Calculated properties

## Li2SrGeS2Se2 in C2, #5
MS0 results
calculated band gap: 2.28 eV

## Ta5MoCN5 in P3m1
LDA results
DOS near E_F (about ±0.4 eV): 0.247 states/eV per atom